First-principles data

Crystal & Symmetry & System & Theory & Calculated band gap [eV] & lab value \\
\hline
(110) Se surface & Cmcm & 8.7 Å film & HSEsol & 0.0 & bulk Se (hexagonal (grey, metallic), P3121): band gap 1.79 eV (300 K) \\
UWC2 & Pnma & (001) surface, 11.0 Å film & r²SCAN & 0.0 & - \\
NiHoGe$_2$ & Cmcm & - & HSE & 0.0 & - \\
AgYMg & P-62m & - & HSE12 & 0.0 & - \\
TiWTa$_2$C$_4$ & I-4m2 & - & HSE & 0.0 & - \\
NiFe$_2$Te$_2$ & Ibam & - & HSE06+D3(BJ) & 0.0 & - \\
(10-10) RhHfAs surface & P-62m & 11.4 Å film & HSE & 0.0 & - \\
Cu$_2$AgLiBa$_2$As$_4$ & P-4m2 & - & HSE & 0.0 & - \\
Mg$_3$SeTe$_2$ & Cc & - & r²SCAN & 3.0 & - \\
RhPbBaGe$_2$ & Fmm2 & - & WC & 0.0 & - \\
(0001) CuCo$_2$Sc$_4$ surface & R-3m & 14.1 Å film & HISS & 0.0 & - \\
Zn$_4$MnZr & F-43m & - & LDA & 0.0 & - \\